Calculated properties

ωB97M-V//ωB97X-D3(BJ) predicts that gaseous WMe5 (name: pentamethyltungsten) (remark: not checked against measurements; spin-contaminated) has an electron affinity at the fixed neutral geometry of 0.16 eV.

DD-PBE0 on HSE06 geometries predicts that iron in an interstitial position (Fe_i) in α-quartz SiO2 (space group P3_221) (charge +1, spin 3/2, about C2 symmetry, nucleus: Si with 4 O at 1.59 to 1.65 Å, 2.73 Å from the atom with the most spin) (remark: the isotropic part lacks core polarization) has an isotropic hyperfine constant a(²⁹Si) of 1.42 MHz and a silicon-29 dipolar hyperfine coupling constant (A∥ − A_iso)/2 of -0.74 MHz.

harmonic transition-state theory on rev-vdW-DF2 predicts that the elementary step SiCl2N(CH3)2* → N(CH3)2* + SiCl2* over the Si termination of hexagonal MoSi2(10-11) (remark: this method missed its lab check on barriers; no saddle was found on the path) has a log10 of the forward rate coefficient in s⁻¹ at 200 °C of 9.2, a log10 of the forward rate coefficient in s⁻¹ at 300 °C of 10.2, a log10 of the forward rate coefficient in s⁻¹ at 400 °C of 10.8 and a log10 of the reverse rate constant in s⁻¹ at 300 °C, per site at unit coverages of 7.6.

r2SCAN+rVV10 gives a Cl atom (bonded to Mo) of intact adsorbed MoCl5 on Ir(111) (clean surface) (at a coverage of 0.98/nm²) (remark: may be in another magnetic state) a Cl–Mo bond length of 2.32 Å and a z coordinate relative to the highest non-hydrogen atom of the slab without adsorbate of 4.5 Å.

B2GP-PLYP-D3(BJ)//ωB97X-D3(BJ) predicts that the gas-phase dissociative ionization e⁻ + InMe2(OSiMe3) → InMe(OSiMe3) + CH3⁺ + 2 e⁻ (remark: not checked against measurements) has an E_th (thermochemical, 0 K) of 12.34 eV.

RPBE//PBE0-D3(BJ) predicts that the gas-phase reaction RuCl4 → RuCl3 + Cl (remark: not checked against measurements; a ground state's spin is unsure) has a molar enthalpy of reaction at 298 K of 250.9 kJ/mol.

r2SCAN on r2SCAN+rVV10 geometries gives a surface Ru atom (bonded to H and 9 Ru, and to Si of the adsorbate; 0.1 Å above the adsorbate-free surface's top heavy atom) beside reacted SiHCl3 (split into Cl2Si (on Ru), H (on Ru) and Cl (on Ru)) on Ru(0001) (clean surface) (at a coverage of 0.99/nm²) (remark: other products may be lower) a Bader charge on Ru in the ground state of -0.22 e and a Bader charge on core-ionised Ru, counting the hole's positive charge of -0.50 e.

HSE06 on r2SCAN geometries (VASP) gives Be substituting for Ga at the (110) antiphase boundary in GaP (space group F-43m) (after in-plane rigid-body translation from the ideal configuration, in the -1 charge state) (remark: not checked against measurements) a segregation energy at the site closest to the fault plane (negative = bound) of 0.298 eV and an E_seg at the most stable site near the fault, negative for binding of -0.007 eV.

PBE0-D3(BJ) predicts that the gas-phase reaction Te(CF3)Cl → TeCl + CF3 (remark: spin-orbit coupling is treated only roughly) has a BDE at 298 K of 190.6 kJ/mol and an entropy of reaction, ΔS_rxn (T = 298 K, P = 1 bar) of 157 J/(mol K).

PBEsol gives Hf0.5Zr0.5O2 (polar orthorhombic Pca2₁) doped with Mg on 9.38% of the cation sublattice and charge-balanced by vacancies on 4.69% of O sites (σ = 0, Zr15Hf14Mg3O61 SQS (one configuration), monodomain, direction 1 = longest axis, direction 3 = +P defined from the fluorite structure) (remark: not checked against measurements) an elastic stiffness constant C44 of 60 GPa, an elastic stiffness constant C55 of 55 GPa and an elastic stiffness constant C66 of 83 GPa.

optB88-vdW//rev-vdW-DF2 predicts that the HCHO/Co(0001) adsorption system (remark: the same calculation in rev-vdW-DF2 missed its lab check on binding energies) has an adsorption Gibbs free energy ΔG_ads(T, p) at T = 200 °C and p = 10 Pa, harmonic approximation of 0.23 eV, an adsorption Gibbs free energy ΔG_ads(T, p) at T = 300 °C and p = 10 Pa, harmonic approximation of 0.48 eV and an adsorption Gibbs free energy ΔG_ads(T, p) at T = 400 °C and p = 10 Pa, harmonic approximation of 0.74 eV.

PBEsol predicts that HfO2 in the monoclinic P21/c phase (on a (101) polar-phase template at -1% epitaxial strain, each phase in its own minimum-energy orientation) (remark: not checked against measurements; the monoclinic phase is strongly distorted) has a one third of the trace of the optical dielectric tensor of 4.93.

transition-state theory on r2SCAN+rVV10 predicts that the reaction MoO2Br2 → MoO2Br* + Br* at a full inhibitor layer of acetic acid (bound by AcOH → C2H3O* + O* + ½ H2; 3.9 per nm²), less one molecule per cell, on bare Mo(110) slab (1.54 nm² periodic slab, gas held at 10 Pa) (remark: not checked against measurements; an unconfirmed saddle; the product can fall back, so it assumes a further step that takes 1 s; with estimated vibrations) has a lg(r_net / s⁻¹) per site, competing pathways excluded, T = 250 °C of 1.6, a lg(r_net / s⁻¹) per site, competing pathways excluded, T = 400 °C of 1.2 and a lg(r_net / s⁻¹) per site, competing pathways excluded, T = 550 °C of 1.0.

PBE0-D3(BJ)/SMD//B3LYP-D4 predicts that Si(OSiH3)3–OH + H2O (aqueous Si–O cleavage assisted by H3PO4, SiO2 cluster model) (explicit solvation by 3 further H2O, 1 mol dm⁻³ etchant, by an associative mechanism) (remark: this method missed its lab check) has a Gibbs free energy barrier at 25 °C (largest rise from the reactants or any preceding minimum) of 72.9 kJ/mol and a log10 k (Eyring, per bond, k in s⁻¹, 25 °C, 1 M etchant) of 0.0.

ωB97M-V//r2SCAN+rVV10 gives the reaction Al* + 3 F* + 2 Hhfac(g) → Al vacancy + AlF(hfac)2(g) + 2 HF(g) at a top Al atom (originally bonded to 3 O and 3 F) on F-terminated α-Al2O3(0001) (15.3 F/nm²) (periodic surface cell, 1.37 nm² in area) (remark: r2SCAN+rVV10 missed its lab check on which materials etch) an overall energy of reaction per atom etched of 3.59 eV.

r2SCAN ΔSCF gives tantalum in an interstitial position (Ta_i) in Si (charge -1, atom: Si with 4 Si at 2.34 to 2.42 Å and 1 Ta at 2.77 Å, 2.8 Å from the defect) (remark: such values missed their lab check; one k-point can split like atoms by about 0.3 eV; the frozen core may make Si's shifts 10 to 20% too large) a binding-energy shift of the Si 2p photoemission peak from its position in the defect-free material of -0.34 eV, a Si 2p initial-state CLS vs. defect-free bulk of -0.21 eV and a final-state term of the Si 2p CLS (referenced to the defect-free bulk) of -0.13 eV.